Relaxed structures from a DFT study of Zn on Hf's site near the interface of amorphous HfO2 on amorphous In3GaZn2O8

They can include metastable forms and reference structures, such as a clean host or a free molecule. Learned potentials proposed many of the starting structures, and made any amorphous part.

A periodic cell (Ga10Hf39In30O160Zn21, charge -2), relaxed in r2SCAN:
260
Lattice="11 0 0 0 11 0 0 0 26.6804" pbc="T T T"
O 7.945 0.972 0.002
O 4.378 5.738 0.341
In 1.745 9.257 0.255
O 5.076 0.045 0.556
Ga 0.862 4.085 0.754
O 3.475 8.257 0.754
In 9.658 1.836 0.948
O 10.538 5.402 0.93
Zn 5.062 1.908 1.106
O 0.419 7.797 1.149
O 7.028 5.305 1.427
Zn 6.924 7.391 1.424
O 7.44 9.651 1.478
O 8.87 7.34 1.612
In 9.624 9.396 1.789
O 0.604 2.619 1.934
In 4.884 9.5 1.948
O 0.711 10.223 1.902
In 1.901 0.956 1.979
O 1.96 5.056 1.995
In 3.668 6.511 2.11
Zn 7.224 0.447 2.193
In 8.901 5.258 2.341
O 3.578 2.166 2.443
Ga 0.741 6.454 2.414
O 9.244 0.414 2.483
O 6.435 2.294 2.518
Zn 5.939 4.138 2.454
O 9.156 3.197 2.767
O 5.4 7.607 2.773
O 3.142 10.408 2.936
Zn 3.035 3.808 3.306
O 2.122 7.332 3.316
O 4.61 5.022 3.474
O 5.806 10.721 3.519
O 10.518 5.912 3.679
In 1.54 9.249 3.685
Zn 4.255 0.847 3.838
O 10.266 9.085 3.886
Zn 7.758 2.422 3.967
In 0.003 3.378 3.993
O 7.89 5.612 4.239
O 0.696 1.271 4.27
In 9.947 0.123 4.51
In 5.772 6.576 4.669
In 9.239 7.371 4.657
O 1.861 3.949 4.797
O 7.287 8.091 4.883
O 8.012 0.691 4.95
In 6.641 9.948 5.298
O 3.502 1.338 5.491
O 9.784 3.638 5.639
O 7.039 3.088 5.677
O 3.836 6.908 5.669
O 1.841 9.313 5.742
Ga 8.079 4.64 5.855
In 1.539 1.129 6.231
In 2.608 5.266 6.228
O 4.74 9.706 6.303
O 6.309 5.506 6.371
O 10.647 0.026 6.514
O 9.896 7.922 6.543
Ga 3.346 8.471 6.503
Ga 4.26 0.402 6.908
Zn 5.491 3.58 6.875
In 7.617 1.417 6.961
Zn 0.315 9.158 6.968
O 7.446 10.343 7.194
O 5.561 1.566 7.425
O 8.813 5.302 7.44
O 3.822 4.232 7.505
O 0.998 5.519 7.463
In 10.566 3.961 7.67
O 2.725 0.273 7.886
O 0.847 2.242 7.908
Ga 9.121 7.046 7.924
O 9.068 2.309 8.076
Zn 6.346 6.045 8.19
O 2.818 8.077 8.225
In 10.299 0.56 8.563
O 7.516 7.546 8.731
O 6.328 4.058 8.8
O 0.484 9.746 8.841
Zn 1.457 6.707 8.968
In 7.015 9.661 9.089
O 10.385 7.001 9.268
Zn 5.415 1.286 9.447
Zn 2.108 1.915 9.356
In 2.634 9.761 9.511
In 4.307 4.432 9.57
O 4.976 10.358 9.571
O 7.287 1.174 9.713
O 9.041 10.012 9.715
In 8.007 3.325 9.76
O 10.023 4.212 9.79
O 5.267 6.404 9.842
O 3.971 2.412 9.877
O 2.634 5.615 10.207
Ga 10.489 8.777 10.233
O 10.412 1.193 10.512
O 2.29 0.424 10.719
O 1.312 7.995 10.661
Ga 9.77 5.881 10.758
In 6.989 7.051 11.038
In 3.743 7.141 11.141
O 1.629 2.926 11.157
O 7.978 5.232 11.163
O 6.665 9.095 11.166
In 8.528 0.533 11.278
O 9.138 7.634 11.32
O 3.54 9.123 11.517
In 10.586 3.007 11.631
Ga 5.146 10.094 11.578
Zn 0.752 0.358 11.848
O 8.47 2.669 11.771
In 3.539 1.887 11.93
O 10.775 9.665 12.03
O 4.061 4.054 12.064
In 2.017 4.741 12.086
O 10.859 5.222 12.133
O 5.415 0.875 12.216
O 5.39 6.758 12.561
In 1.319 8.318 12.736
Zn 8.004 4.179 12.913
O 10.747 1.439 13.14
O 2.579 6.551 13.097
In 9.118 8.768 13.1
O 8.1 10.699 13.102
Ga 4.959 5.089 13.271
O 2.561 0.95 13.538
O 5.189 9.816 13.614
O 6.37 4.103 13.834
O 10.697 7.475 13.826
O 1.156 3.833 13.885
O 7.698 7.682 14.063
Zn 5.836 8.024 14.072
Hf 6.31 0.409 14.261
Hf 10.953 5.546 14.323
Zn 3.371 10.343 14.343
O 9.21 4.52 14.374
O 2.26 8.75 14.545
Zn 9.686 0.643 14.696
Hf 1.105 1.943 14.695
O 4.281 5.302 14.982
O 5.182 1.95 15.089
Hf 3.093 7.011 15.321
O 0.407 10.87 15.351
O 7.986 0.43 15.483
Zn 8.264 6.771 15.615
O 10.371 2.364 15.662
O 1.468 5.828 15.731
O 4.85 7.965 15.738
Hf 5.773 3.921 15.821
O 5.668 10.692 16.075
O 2.392 2.325 16.196
O 9.98 5.965 16.178
O 3.019 10.703 16.266
O 7.48 2.865 16.371
Hf 9.255 3.865 16.419
O 6.908 5.494 16.381
Hf 1.3 9.721 16.73
Hf 4.274 1.197 16.814
O 2.282 7.809 17.099
O 7.631 7.966 17.083
O 4.45 3.498 17.294
Hf 5.776 9.012 17.291
Hf 7.8 0.988 17.408
O 10.706 8.292 17.407
O 0.165 4.14 17.535
Hf 0.608 6.418 17.552
O 9.53 10.746 17.714
Hf 2.107 3.367 17.864
O 5.928 1.43 18.104
O 8.681 4.727 18.194
O 9.268 2.159 18.261
Hf 7.082 6.052 18.346
Hf 8.979 8.894 18.396
O 5.343 7.414 18.493
O 4.399 9.901 18.535
O 7.205 10.12 18.452
O 1.309 10.686 18.505
O 3.378 1.875 18.652
O 2.166 5.248 18.658
O 0.931 2.212 19.097
Hf 10.545 0.626 19.249
O 5.983 4.758 19.214
Hf 5.277 2.925 19.437
Hf 10.119 3.742 19.407
O 10.733 5.955 19.481
O 8.339 7.231 19.528
Hf 3.788 8.211 19.602
O 1.639 7.821 19.853
O 10.063 9.507 20.031
Hf 2.604 0.689 20.113
Zn 5.896 10.627 20.195
O 6.918 2.519 20.469
Hf 1.586 5.843 20.599
O 3.674 6.422 20.617
O 4.578 1.081 20.733
O 9.877 2.015 20.712
O 8.779 4.556 20.731
O 2.78 9.801 20.887
O 0.686 0.25 21.017
O 0.541 4.045 21.03
O 5.06 8.839 21.047
Hf 9.341 6.403 21.125
O 4.381 3.685 21.163
Hf 0.749 9.138 21.228
O 7.342 10.644 21.425
O 2.359 1.966 21.726
O 0.139 7.017 21.896
Hf 7.55 3.51 21.976
Hf 0.381 2.201 22.061
O 8.082 7.625 22.136
Hf 4.425 5.477 22.227
O 6.454 5.236 22.375
O 2.286 5.653 22.536
Hf 4.227 2.139 22.624
Hf 3.927 9.175 22.675
Hf 8.207 9.565 22.665
O 10.259 9.449 22.81
O 1.987 8.582 22.895
O 8.891 5.371 23.106
O 4.256 0.068 23.171
O 6.251 2.396 23.27
O 8.944 2.621 23.295
O 4.764 7.353 23.361
O 4.059 4.05 23.638
O 0.644 0.688 23.736
O 0.482 3.274 23.826
Hf 7.295 6.599 23.803
Hf 1.376 6.86 23.812
O 7.244 8.661 24.287
O 8.634 10.928 24.298
Hf 9.761 4.208 24.54
O 3.243 1.86 24.588
Hf 7.563 1.723 24.683
Hf 10.537 10.261 24.681
O 10.955 5.916 24.921
O 3.765 9.235 24.933
O 6.165 0.221 24.966
O 5.794 5.787 25.013
O 2.807 6.294 25.091
Hf 4.16 0.163 25.296
Hf 1.209 1.905 25.269
O 0.593 8.508 25.265
O 8.098 3.511 25.527
O 8.425 6.299 25.515
Hf 3.884 4.309 25.596
Hf 4.505 7.371 25.584
Hf 7.306 9.884 26.067
O 10.87 0.582 26.21
O 10.642 3.137 26.213
O 9.31 9.152 26.23
O 2.207 3.507 26.317
Zn 6.79 4.686 26.303
O 5.326 3.151 26.364
Hf 10.062 7.122 26.357
O 2.404 0.328 26.538
O 6.033 8.31 26.596

A periodic cell (Ga10Hf39In30O160Zn21), relaxed in r2SCAN:
260
Lattice="11 0 0 0 11 0 0 0 26.6804" pbc="T T T"
In 1.691 9.274 0.246
O 4.318 5.7 0.35
O 5.021 0.061 0.557
Ga 0.849 4.083 0.752
O 3.423 8.254 0.772
In 9.629 1.83 0.95
O 10.523 5.396 0.905
Zn 5.054 1.94 1.088
O 0.407 7.788 1.127
O 6.99 5.325 1.425
Zn 6.911 7.421 1.463
O 7.429 9.656 1.491
O 8.859 7.343 1.573
In 9.613 9.393 1.791
O 0.573 2.614 1.914
O 0.692 10.222 1.899
In 1.869 0.962 2.026
O 1.936 5.042 2.008
In 4.847 9.517 1.965
In 3.646 6.484 2.15
Zn 7.211 0.438 2.254
In 8.877 5.268 2.324
O 3.562 2.173 2.428
Ga 0.723 6.453 2.406
O 9.23 0.414 2.482
O 6.42 2.296 2.511
Zn 5.94 4.146 2.483
O 9.135 3.206 2.753
O 5.366 7.615 2.772
O 3.118 10.416 2.951
Zn 3.026 3.792 3.332
O 2.096 7.327 3.319
O 4.597 5.018 3.498
O 5.787 10.72 3.531
O 10.494 5.913 3.662
In 1.527 9.243 3.705
Zn 4.252 0.867 3.831
O 10.259 9.088 3.885
Zn 7.749 2.441 3.971
In 10.983 3.4 3.982
O 0.692 1.28 4.248
O 7.875 5.622 4.231
In 9.941 0.13 4.513
In 5.765 6.593 4.679
In 9.234 7.374 4.671
O 1.843 3.941 4.814
O 8.004 0.701 4.947
O 7.281 8.108 4.86
In 6.637 9.956 5.316
O 3.495 1.363 5.479
O 9.777 3.654 5.636
O 7.036 3.104 5.678
O 3.832 6.923 5.676
O 1.841 9.306 5.758
Ga 8.074 4.657 5.855
In 1.535 1.183 6.222
In 2.603 5.279 6.228
O 4.737 9.723 6.318
O 6.311 5.523 6.374
O 10.659 0.053 6.511
O 9.89 7.948 6.55
Ga 3.348 8.481 6.524
Ga 4.249 0.425 6.894
Zn 5.487 3.599 6.875
In 7.619 1.437 6.965
Zn 0.314 9.181 6.976
O 7.453 10.361 7.203
O 5.556 1.581 7.415
O 8.817 5.325 7.439
O 3.816 4.247 7.509
O 1.002 5.549 7.471
In 10.57 3.989 7.663
O 2.722 0.312 7.887
O 0.849 2.272 7.916
Ga 9.134 7.065 7.937
O 9.074 2.334 8.081
Zn 6.356 6.069 8.186
O 2.839 8.101 8.26
In 10.311 0.586 8.558
O 7.527 7.565 8.747
O 6.328 4.087 8.801
O 0.493 9.769 8.854
Zn 1.463 6.735 8.976
In 7.018 9.684 9.094
O 10.401 7.031 9.281
Zn 5.408 1.31 9.426
Zn 2.128 1.947 9.35
In 2.637 9.806 9.512
In 4.308 4.466 9.565
O 4.961 10.38 9.592
O 7.279 1.198 9.696
In 8.011 3.36 9.749
O 9.05 10.033 9.726
O 10.04 4.248 9.792
O 5.273 6.432 9.838
O 3.982 2.446 9.886
O 2.644 5.657 10.234
Ga 10.506 8.805 10.253
O 10.427 1.208 10.512
O 2.307 0.462 10.732
O 1.32 8.02 10.702
Ga 9.795 5.915 10.773
In 7.008 7.075 11.015
In 3.76 7.199 11.115
In 8.524 0.564 11.248
O 1.652 2.968 11.185
O 8.001 5.264 11.163
O 6.649 9.108 11.168
O 9.159 7.666 11.337
In 10.602 3.04 11.582
O 3.529 9.161 11.586
Ga 5.143 10.127 11.574
Zn 0.76 0.394 11.843
O 8.488 2.693 11.759
In 3.558 1.919 11.932
O 4.063 4.083 12.082
In 2.033 4.793 12.106
O 10.8 9.703 12.074
O 5.431 0.892 12.234
O 10.872 5.252 12.166
O 5.4 6.781 12.556
In 1.346 8.362 12.779
Zn 8.047 4.21 12.895
O 10.809 1.521 13.144
In 9.129 8.803 13.106
O 8.086 10.717 13.058
O 2.602 6.607 13.175
Ga 4.995 5.109 13.255
O 2.606 0.997 13.572
O 5.199 9.842 13.653
O 6.406 4.116 13.81
O 10.712 7.516 13.866
O 1.221 3.933 13.951
Zn 5.859 8.047 14.04
O 7.719 7.721 14.091
Hf 6.354 0.408 14.233
Zn 3.387 10.369 14.347
O 9.204 4.589 14.395
Hf 10.968 5.596 14.355
Zn 9.746 0.727 14.652
Hf 1.169 2.032 14.689
O 2.231 8.776 14.68
O 4.315 5.299 14.988
O 5.213 1.942 15.084
Hf 3.154 6.988 15.32
O 8.067 0.408 15.426
O 0.472 10.961 15.35
Zn 8.265 6.73 15.588
O 10.412 2.418 15.66
O 4.887 7.986 15.727
Hf 5.821 3.899 15.781
O 1.482 5.941 15.802
O 5.781 10.722 16.136
O 2.458 2.39 16.219
O 9.985 5.955 16.238
O 3.092 10.722 16.293
O 7.5 2.817 16.362
Hf 9.255 3.872 16.418
O 6.946 5.452 16.401
Hf 1.327 9.745 16.635
Hf 4.341 1.208 16.819
O 7.643 7.922 17.092
Hf 7.85 0.926 17.348
O 2.486 7.82 17.288
Hf 5.837 8.982 17.28
O 4.62 3.458 17.354
O 10.792 8.277 17.365
O 0.167 4.127 17.569
Hf 0.592 6.382 17.616
O 9.61 10.688 17.635
Hf 2.088 3.333 17.913
O 5.981 1.339 18.209
O 8.645 4.645 18.223
O 9.278 2.071 18.273
Hf 9.034 8.848 18.34
Hf 7.08 6.015 18.371
O 5.294 7.366 18.441
O 7.299 10.095 18.434
O 1.407 10.606 18.48
O 4.478 9.835 18.609
O 3.398 1.843 18.653
O 2.18 5.244 18.681
O 0.922 2.15 19.06
Hf 10.61 0.545 19.205
Hf 3.469 8.084 19.15
Hf 5.299 2.943 19.437
Hf 10.098 3.647 19.418
O 5.995 4.816 19.409
O 10.681 5.866 19.501
O 8.351 7.196 19.517
O 1.425 7.784 19.786
Zn 6.002 10.904 19.909
O 10 9.539 20.009
Hf 2.724 0.556 20.084
O 6.908 2.464 20.511
Hf 1.519 5.799 20.618
O 3.598 6.614 20.572
O 4.608 1.111 20.735
O 9.934 1.854 20.726
O 8.787 4.451 20.749
O 3.108 9.58 20.789
O 0.833 0.098 20.971
O 0.555 3.969 20.999
O 4.244 3.681 21.074
Hf 9.311 6.32 21.126
Hf 0.634 9.074 21.236
O 6.708 10.151 21.497
O 2.375 1.882 21.667
O 0.094 6.964 21.906
Hf 7.531 3.489 22.025
Hf 4.427 5.447 22.029
Hf 0.433 2.123 22.054
O 8.124 7.588 22.155
O 6.418 5.184 22.412
O 2.269 5.628 22.491
Hf 4.194 2.156 22.622
O 5.378 7.715 22.581
Hf 3.834 9.196 22.692
O 10.151 9.448 22.742
Hf 8.043 9.521 22.678
O 1.896 8.642 22.875
O 8.868 5.305 23.078
O 4.105 0.074 23.158
O 6.202 2.351 23.258
O 8.883 2.592 23.329
O 4.252 7.185 23.418
O 4.078 4.094 23.56
O 0.645 0.651 23.711
O 0.447 3.228 23.794
Hf 7.333 6.564 23.805
Hf 1.37 6.843 23.803
O 8.57 10.93 24.241
O 7.291 8.609 24.339
O 3.251 1.92 24.594
Hf 9.736 4.184 24.558
Hf 10.477 10.244 24.633
Hf 7.506 1.719 24.712
O 6.115 0.18 24.95
O 10.95 5.9 24.881
O 3.756 9.221 24.902
O 5.771 5.915 25.009
O 2.769 6.27 25.094
O 0.559 8.496 25.23
Hf 4.119 0.171 25.305
Hf 1.168 1.884 25.27
O 8.051 3.515 25.535
Hf 3.837 4.282 25.528
O 8.448 6.224 25.5
Hf 4.442 7.36 25.73
Hf 7.289 9.887 26.093
O 10.814 0.559 26.162
O 10.615 3.113 26.199
O 9.29 9.152 26.216
O 5.311 3.164 26.309
O 2.163 3.509 26.282
Zn 6.746 4.72 26.295
Hf 10.057 7.118 26.341
O 2.359 0.33 26.509
O 5.991 8.341 26.627
O 7.917 0.953 26.669

A periodic cell (Ga10Hf39In30O160Zn21, charge -1, net moment 1 μB), relaxed in r2SCAN:
260
Lattice="11 0 0 0 11 0 0 0 26.6804" pbc="T T T"
In 1.702 9.282 0.23
O 4.37 5.724 0.308
O 5.046 0.056 0.532
Ga 0.847 4.106 0.748
O 3.471 8.286 0.676
In 9.632 1.841 0.923
O 10.528 5.426 0.923
Zn 5.058 1.923 1.086
O 0.412 7.816 1.119
O 7.012 5.338 1.441
Zn 6.921 7.431 1.437
O 7.415 9.672 1.456
O 8.868 7.372 1.579
In 9.605 9.424 1.765
O 0.59 2.631 1.924
In 4.848 9.525 1.935
O 0.69 10.245 1.887
In 1.885 0.975 1.975
O 1.95 5.075 1.987
In 3.66 6.523 2.064
Zn 7.202 0.436 2.234
In 8.895 5.284 2.331
O 3.57 2.182 2.429
Ga 0.731 6.478 2.397
O 9.22 0.435 2.474
O 6.435 2.299 2.497
Zn 5.938 4.146 2.456
O 5.371 7.633 2.75
O 9.146 3.218 2.76
O 3.117 10.429 2.926
Zn 3.023 3.831 3.289
O 2.125 7.368 3.268
O 4.601 5.043 3.457
O 5.776 10.728 3.526
O 10.51 5.948 3.668
In 1.52 9.267 3.685
Zn 4.232 0.868 3.834
O 10.252 9.106 3.875
Zn 7.753 2.442 3.96
In 10.99 3.388 3.985
O 7.887 5.629 4.238
O 0.678 1.281 4.273
In 9.931 0.135 4.509
In 5.751 6.588 4.655
In 9.226 7.392 4.656
O 1.851 3.958 4.787
O 7.993 0.699 4.944
O 7.266 8.106 4.861
In 6.619 9.955 5.307
O 3.479 1.341 5.493
O 9.781 3.655 5.641
O 7.036 3.101 5.675
O 3.819 6.915 5.673
O 1.825 9.31 5.748
Ga 8.073 4.657 5.852
In 1.52 1.144 6.239
In 2.596 5.267 6.225
O 4.724 9.711 6.32
O 6.3 5.52 6.362
O 10.633 0.036 6.523
O 9.879 7.933 6.55
Ga 3.33 8.474 6.514
Ga 4.242 0.412 6.907
Zn 5.486 3.593 6.871
In 7.609 1.428 6.957
Zn 0.299 9.169 6.976
O 7.434 10.353 7.201
O 5.548 1.574 7.423
O 3.812 4.235 7.505
O 8.8 5.306 7.452
O 0.997 5.522 7.476
In 10.559 3.969 7.672
O 2.716 0.288 7.902
O 0.836 2.246 7.931
Ga 9.119 7.049 7.935
O 9.059 2.315 8.086
Zn 6.337 6.057 8.179
O 2.811 8.086 8.247
In 10.291 0.567 8.575
O 7.512 7.554 8.746
O 6.318 4.069 8.802
O 0.478 9.75 8.861
Zn 1.451 6.712 8.979
In 7.007 9.675 9.098
O 10.387 7.008 9.278
Zn 5.398 1.297 9.441
Zn 2.106 1.92 9.375
In 2.625 9.778 9.523
In 4.295 4.439 9.565
O 4.96 10.364 9.594
O 7.27 1.182 9.716
O 9.034 10.018 9.737
In 8 3.341 9.757
O 10.029 4.221 9.802
O 5.256 6.412 9.833
O 3.962 2.422 9.902
O 2.627 5.619 10.236
Ga 10.492 8.782 10.257
O 10.406 1.188 10.533
O 1.304 7.991 10.705
O 2.289 0.431 10.752
Ga 9.783 5.891 10.774
In 6.992 7.058 11.014
In 3.74 7.157 11.127
O 1.628 2.93 11.202
O 7.985 5.246 11.163
O 6.649 9.095 11.181
In 8.504 0.545 11.278
O 9.147 7.645 11.333
In 10.581 3.014 11.619
O 3.525 9.127 11.557
Ga 5.131 10.105 11.586
O 8.469 2.679 11.771
Zn 0.741 0.374 11.87
In 3.539 1.887 11.96
O 4.041 4.05 12.098
In 2.014 4.755 12.119
O 10.785 9.677 12.073
O 5.416 0.872 12.242
O 10.856 5.225 12.169
O 5.384 6.74 12.549
In 1.33 8.334 12.784
Zn 8.021 4.201 12.903
In 9.117 8.779 13.109
O 8.09 10.712 13.107
O 10.767 1.478 13.175
O 2.584 6.568 13.168
Ga 4.973 5.076 13.274
O 2.573 0.969 13.603
O 5.171 9.819 13.64
O 6.383 4.074 13.814
O 10.692 7.484 13.861
O 1.179 3.886 13.957
Zn 5.838 8.024 14.017
O 7.697 7.682 14.059
Hf 6.326 0.375 14.277
O 9.182 4.577 14.398
Hf 10.954 5.567 14.367
Zn 3.358 10.34 14.404
Zn 9.685 0.693 14.704
Hf 1.121 1.986 14.732
O 2.224 8.746 14.658
O 4.298 5.273 15.002
O 5.191 1.917 15.091
Hf 3.123 6.974 15.326
O 0.415 10.944 15.418
O 8.018 0.344 15.517
Zn 8.264 6.711 15.567
O 10.355 2.398 15.687
O 4.87 7.944 15.695
Hf 5.804 3.866 15.798
O 1.465 5.91 15.806
O 5.674 10.666 16.109
O 9.979 5.937 16.239
O 2.398 2.372 16.259
O 3.021 10.707 16.344
O 7.481 2.779 16.394
Hf 9.212 3.869 16.431
O 6.976 5.404 16.378
Hf 4.301 1.196 16.834
Hf 1.259 9.764 16.762
O 7.648 7.91 17.051
O 4.607 3.398 17.349
O 2.453 7.806 17.293
Hf 5.824 8.934 17.25
Hf 7.821 0.914 17.445
O 10.754 8.252 17.373
O 0.135 4.104 17.593
Hf 0.585 6.371 17.629
O 9.559 10.671 17.795
Hf 2.006 3.275 17.976
O 5.931 1.29 18.202
O 8.65 4.641 18.231
O 9.206 2.055 18.401
Hf 7.065 5.98 18.359
O 5.283 7.309 18.383
Hf 8.987 8.805 18.367
O 7.206 10.026 18.455
O 4.48 9.775 18.608
O 1.331 10.583 18.587
O 3.352 1.813 18.673
O 2.186 5.203 18.698
O 0.849 2.103 19.158
Hf 3.482 8.056 19.157
O 6.008 4.741 19.342
Hf 10.389 0.501 19.486
Hf 5.277 2.893 19.453
Hf 10.087 3.678 19.457
O 10.703 5.901 19.513
O 8.295 7.169 19.5
O 1.502 7.745 19.807
O 10.163 9.176 20.024
Zn 5.856 10.707 19.958
Hf 2.623 0.573 20.114
O 6.923 2.437 20.494
Hf 1.58 5.794 20.64
O 3.716 6.638 20.604
O 4.595 1.092 20.722
O 8.741 10.695 20.724
O 8.786 4.56 20.757
O 3.071 9.61 20.791
O 9.895 2.053 20.851
O 0.589 4.031 21.023
O 0.747 0.101 21.074
O 4.315 3.715 21.109
Hf 9.354 6.416 21.137
Hf 0.807 9.036 21.33
O 2.368 1.921 21.674
O 6.069 9.713 21.715
O 0.186 6.959 21.938
Hf 7.546 3.509 21.967
Hf 0.441 2.207 22.109
Hf 4.469 5.519 22.148
O 8.073 7.679 22.066
O 6.481 5.23 22.36
Hf 8.012 9.626 22.445
O 2.356 5.666 22.513
Hf 4.201 2.187 22.618
Hf 4.163 9.235 22.619
O 10.217 9.358 22.786
O 2.12 8.564 22.877
O 8.931 5.461 23.087
O 4.093 0.138 23.163
O 6.227 2.369 23.228
O 4.944 7.381 23.228
O 8.883 2.712 23.344
O 4.119 4.099 23.59
O 0.621 0.705 23.721
O 0.459 3.301 23.826
Hf 7.306 6.65 23.779
Hf 1.414 6.883 23.811
O 8.565 10.993 24.082
O 7.344 8.687 24.248
O 3.245 1.956 24.602
Hf 9.719 4.273 24.571
Hf 10.438 10.264 24.585
Hf 7.527 1.761 24.693
O 3.91 9.234 24.81
O 6.127 0.229 24.926
O 0.001 5.933 24.939
O 5.829 5.827 24.998
O 2.871 6.299 25.025
O 0.588 8.538 25.216
Hf 4.128 0.192 25.268
Hf 1.166 1.913 25.28
O 8.457 6.261 25.487
O 8.089 3.529 25.585
Hf 3.872 4.284 25.553
Hf 4.538 7.376 25.562
Hf 7.281 9.893 26.03
O 10.82 0.586 26.164
O 10.625 3.152 26.208
O 9.289 9.188 26.182
O 5.336 3.147 26.323
O 2.183 3.529 26.306
Zn 6.772 4.724 26.315
Hf 10.064 7.153 26.328
O 2.378 0.334 26.495
O 7.952 0.942 26.615
O 6.062 8.3 26.56
